Mg2CdO3 (space group P-3m1), fluorine on the oxygen site, 1b (0 0 0.5), allowed μ_i giving the lowest defect E_form by r2SCAN with HSE06 band edges (remark: further charges may be stable) → formation energy (E_F = E_g/2) -0.28 eV